{"compound": "body-centered cubic niobium", "system": "-0.75% biaxial strain in the (001) plane", "method": "PBEsol", "D(E) averaged from about 0.2 eV below to about 0.2 eV above EF [states/eV per atom]": 1.461, "average Fermi velocity [10⁵ m/s]": 5.785, "strain energy per atom [meV atom⁻¹]": 1.657, "mean in-plane stress σ∥ (positive = tensile) [GPa]": -1.995}
{"compound": "NbWCN", "space_group": "Pmm2", "system": "-1.5% biaxial strain in the (010) plane", "method": "PBEsol", "D(E) averaged from about 0.2 eV below to about 0.2 eV above EF [states/eV per atom]": 0.117, "strain energy per atom [meV atom⁻¹]": 12.74, "mean in-plane stress σ∥ (positive = tensile) [GPa]": -13.06}
{"compound": "FeMnNi", "space_group": "P3m1", "method": "PBEsol", "D(E) averaged from about 0.2 eV below to about 0.2 eV above EF [states/eV per atom]": 1.285, "average Fermi velocity [10⁵ m/s]": 2.797, "unscreened plasma energy averaged over polarisation directions [eV]": 5.877, "bare in-plane plasma frequency ωp,ab [eV]": 6.714, "c-axis Drude plasma frequency [eV]": 3.667, "(ρλ)_avg over directions [10⁻¹⁶ Ω m²]": 5.627}
{"compound": "Li2Au", "space_group": "I4/mcm", "method": "PBEsol", "D(E) averaged from about 0.2 eV below to about 0.2 eV above EF [states/eV per atom]": 0.297}
{"compound": "TiOsAs", "space_group": "P31m", "method": "LDA", "remark": "doubtful: the cell's symmetry or starting geometry may have kept it from a lower structure", "D(E) averaged from about 0.2 eV below to about 0.2 eV above EF [states/eV per atom]": 0.737}
{"compound": "1T-RhTe2", "space_group": "P-3m1", "method": "r2SCAN+rVV10", "D(E) averaged from about 0.2 eV below to about 0.2 eV above EF [states/eV per atom]": 0.505}
{"compound": "WMoN2", "space_group": "Pmm2", "system": "+3% biaxial strain in the (001) plane, other dimensions held", "method": "PBEsol", "D(E) averaged from about 0.2 eV below to about 0.2 eV above EF [states/eV per atom]": 0.544, "average Fermi velocity [10⁵ m/s]": 5.160, "strain energy per atom [meV atom⁻¹]": 49.74, "mean in-plane stress σ∥ (positive = tensile) [GPa]": 24.91}
{"compound": "WGe2 (tungsten digermanide)", "space_group": "P6_222", "method": "revTPSS", "D(E) averaged from about 0.2 eV below to about 0.2 eV above EF [states/eV per atom]": 0.247}